Simulation summary

| compound | system | functional | shortest interfacial H–Mo bond, adsorbate H to surface Mo [Å] |
|---|---|---|---|
| H(ads) on Mo(321) predosed with H to 10.8 atoms per nm² | slab cell with a surface area of 1.11 nm² | rev-vdW-DF2 | 1.95 |